First-principles data

formula  space group  system  theory  result
K₅AgAs₂  P6₃/mmc, hexagonal  -  r²SCAN+rVV10  volume 34 Å³/atom
Ti₂OsIrCu  I4mm, tetragonal  -  GGA-PBE  calculated band gap E_g 0.0 eV
B20 cobalt monosilicide  -  -  r²SCAN+rVV10  volume 10 Å³/atom
VW₄Si₂B  I4/mcm, tetragonal  -  r²SCAN  volume 13 Å³/atom
MgV₂H₇  I4/mmm, tetragonal  -  r²SCAN  formation energy -0.2 eV per atom
W2CoNiSi2  Ama2  -  r²SCAN  G-modulus 172.9 GPa; Young's modulus 435 GPa
trisodium borate  P-1, triclinic  -  GGA-PBEsol  magnetic moment per atom 0.0 Bohr magnetons per atom
K5Co2S6  C2/m  -  GGA-PBE  mass per unit volume 2.18 g/cm^3; E_hull (compound itself excluded from the hull) 48 meV atom⁻¹; cohesive energy 3.32 eV per atom; N(E_F) 0.72 per eV per atom
K2NbVCl6  P-3m1  -  r²SCAN+rVV10  formation energy -1.8 eV per atom
LuNi₄P₂  P4₂/mnm, tetragonal  -  GGA-PBE  magnetic moment per atom 0.0 Bohr magnetons per atom
RbMoNS₂  Cmcm, orthorhombic  -  r²SCAN+rVV10  formation energy -0.8 eV per atom
FrLiMgI4  I222  compare: mixture  RPBE  V_0 (RPBE) 56.86 Å³/atom; ΔE_f (RPBE) -1.277 eV per atom
RhAsS  F-43m, cubic  -  r²SCAN  G-modulus 29 GPa; Young's modulus 81 GPa
NaBeAsO4  I-4  -  r²SCAN  mass per unit volume 3.37 g/cm^3; E_hull (compound itself excluded from the hull) -64 meV atom⁻¹; cohesive energy 4.81 eV per atom
RbLiMgI₄  I-4, tetragonal  -  the RPA on the volume (on PBEsol's orbitals)  equilibrium volume V_0 within the random phase approximation (RPA) 41.24 Å³/atom
RbCu₂F₆  I4₁/amd, tetragonal  bands: r2scan  constrained RPA (on r²SCAN's bands without spin)  partially screened Coulomb interaction U of the frontier d bands (cRPA) 5.0 eV; cRPA Hund's coupling J for the frontier d bands 0.53 eV; correlation strength U/W of the frontier d bands from constrained RPA 2.95